Simulation summary

Mo3Ni2N [P4132], neutral Ni vacancy, 24-atom cell, from the pure elements; HSE (remark: doubtful: it includes the strain energy of another functional's geometry); defect formation energy 2.43 eV
NbWMo6 [P4/mmm], neutral Nb vacancy, 32-atom cell, from the pure elements; HSE (remark: doubtful: it includes the strain energy of another functional's geometry); defect formation energy 4.68 eV
VSiC₂ [P3m1, No. 156], neutral vanadium self-interstitial, 48-atom supercell, elemental reference states; r2SCAN+D3(BJ) (remark: doubtful: it includes the strain energy of another functional's geometry); defect formation energy 0.79 eV
ordered Ba₀.₇₅Ca₀.₂₅Se [P4/mmm, No. 123], neutral Se monovacancy (next to 2 Ba and 4 Ca), 32-atom supercell, elemental reference states; HSE (remark: doubtful: it includes the strain energy of another functional's geometry); defect formation energy 4.63 eV
WTi₂SiC₄ [Pm, No. 6], neutral Si self-interstitial, 32-atom supercell, elemental reference states; HSE (remark: doubtful: it includes the strain energy of another functional's geometry); defect formation energy 1.31 eV
AgGaSe₂O₈ [C2/m, No. 12], neutral O monovacancy (site 1 of 3), 48-atom supercell, elemental reference states; r2SCAN+D3(BJ)-ATM; defect formation energy 1.08 eV
KMnSbCl₆ [P312, No. 149], neutral K self-interstitial, 27-atom supercell, elemental reference states; HSE (remark: doubtful: it includes the strain energy of another functional's geometry); defect formation energy -0.71 eV
NbMo₂Se₄Te₂, neutral Mo monovacancy (next to 6 Se) in a sheet, 27-atom supercell, elemental reference states; PET-OMAD-S (machine-learned potential); defect formation energy 4.94 eV
Mg₄In₂N [I4₁/amd, No. 141], neutral In monovacancy, 28-atom supercell, elemental reference states; r²SCAN; defect formation energy 1.43 eV
Cs₂SiH₆ [P3̄m1, No. 164], neutral Cs self-interstitial, 54-atom supercell, elemental reference states; r2SCAN+SOC (remark: doubtful: it includes the strain energy of another functional's geometry); defect formation energy 4.21 eV
MoRuRhCo [Pm, No. 6], neutral Mo monovacancy (site 2 of 2), 32-atom supercell, elemental reference states; GGA-PBEsol (remark: doubtful: the cells may be in different spin or electronic states, so their differences needn't come from the stated change); defect formation energy 3.62 eV
Ti2MnRh2CuGa2 [P-4m2], neutral Rh-on-Cu antisite, 32-atom cell, from the pure elements; r2SCAN+rVV10; defect formation energy -1.29 eV
Ca₂Rh₃P [R3̄m, No. 166], neutral Rh monovacancy, 24-atom supercell, elemental reference states; GGA-PBEsol; defect formation energy 1.31 eV
BaPd₆Sb₄ [P6̄m2, No. 187], neutral Sb-on-Pd antisite defect (11-fold site), 33-atom supercell, elemental reference states; HSE (remark: doubtful: it includes the strain energy of another functional's geometry); defect formation energy 1.87 eV
ScZr₄Se₈ [R3̄m, No. 166], neutral Zr monovacancy (site 2 of 2), 26-atom supercell, elemental reference states; PET-OMAD-S (machine-learned potential); defect formation energy 4.47 eV
In₄N₂PAs [P3m1, No. 156], neutral In monovacancy (next to 4 N), 32-atom supercell, elemental reference states; r2SCAN+D4; defect formation energy 4.71 eV
LaFe₄Al₈ [I4/mmm, No. 139], neutral O interstitial, 26-atom supercell, elemental reference states; r²SCAN; defect formation energy -2.78 eV
Sr2HfTiO6 [C2/m], neutral Hf-on-Sr antisite, 30-atom cell, from the pure elements; HSE (remark: doubtful: it includes the strain energy of another functional's geometry); defect formation energy 2.15 eV
ordered Hf₀.₅Zr₀.₅S₁.₂₅Se₀.₇₅ [P3m1, No. 156], neutral S monovacancy (site 2 of 5), 36-atom supercell, elemental reference states; r2SCAN+D3(BJ)-ATM; defect formation energy 4.40 eV
Sr₃Pd₂As₃ [P2₁/m, No. 11], neutral Sr monovacancy (9-fold site), 32-atom supercell, elemental reference states; r²SCAN; defect formation energy 3.70 eV
Mg₂CdHg₄Te₇ [Cm, No. 8], neutral Te self-interstitial, 42-atom supercell, elemental reference states; HSE (remark: doubtful: it includes the strain energy of another functional's geometry); defect formation energy 1.38 eV
Sr₄GeTeI₂ [P2/m, No. 10], neutral I monovacancy (site 1 of 2), 32-atom supercell, elemental reference states; r2SCAN+rVV10; defect formation energy 4.09 eV
Pd₃Ag [Cmmm, No. 65], neutral Ag monovacancy, in the silver-rich limit, using a cell of 32 atoms; HSE (remark: doubtful: it includes the strain energy of another functional's geometry); defect formation energy 1.33 eV
ordered Sn₀.₂₅Ge₀.₇₅Te [Pm, No. 6], neutral Sn monovacancy, 32-atom supercell, elemental reference states; DFT-LDA (remark: doubtful: it includes the strain energy of another functional's geometry); defect formation energy 1.27 eV